Computed values

LDA predicts that substitutional C on the N site ($\mathrm{C_{N}}$) (next to 3 Al and 3 Y) in Y$_2$ScAlN$_4$ (yttrium scandium aluminum nitride) (R$\bar{3}$m) (1-in-16 replacement) has a net spin moment of the cell of 0.969 μB and a largest spin moment on one atom of 0.348 μB.
r²SCAN predicts that AlBNSb (P3m1) has a lattice constant a of 3.412 Å and a lattice constant c of 5.764 Å.
GGA-PBE predicts that the Al-Cu compound AlCu (R$\bar{3}$m) has a density of states within about 0.2 eV of the Fermi level of 0.313 states/eV per atom and a mean Fermi velocity of 9.826 10⁵ m/s.
GGA-PBE gives substitutional Bi on the Sb site ($\mathrm{Bi_{Sb}}$) in nisbite (NiSb$_2$) (1-in-16 replacement) a lattice constant a of 5.244 Å, a lattice constant b of 6.398 Å, a lattice constant c of 3.894 Å, a mean distance from the doped site to its 4 nearest neighbours of 2.751 Å and a change in volume per atom of 0.843 %.